With PBEsol on HSE06 bands+SOC, we obtain for MgMoN$_{2}$ [P6$_{3}$/mmc] (-3% equibiaxial strain in (10$\bar{1}$0)) a 300 K electron mobility averaged over x, y and z of 222.0 cm²/Vs, an average in-plane electron mobility at 300 K (strain plane) of 182.1 cm²/Vs, an electron mobility perpendicular to the strained plane at 300 K of 301.8 cm²/Vs, a 300 K hole mobility μ$_{p}$, avg. over crystal directions of 855.2 cm²/Vs, a mean μ$_{p}$ within the strained plane at T = 300 K of 660.3 cm²/Vs and a hole mobility perpendicular to the strained plane at 300 K of 1245 cm²/Vs.